Computed values

Formula & Symmetry & Case & Method & Band gap of the paramagnetic state from DMFT [eV] & Correlation-induced mass enhancement calculated with DMFT & γ per formula unit (DMFT) [mJ/(mol K²)] & Largest long-time local moment (z component, paramagnetic DMFT) [μ_B] & Largest DMFT instantaneous local moment m_inst along the spin quantisation axis [μ_B] \\
\hline
Ba2NiZn & Amm2 & double counting: fixed, bands: pbesol, kelvin: 600 & PBEsol+DMFT at 600 K with a fixed double counting, paramagnetic & 0.0 & 1.10 & 7.0 & 0.00 & 0.85 \\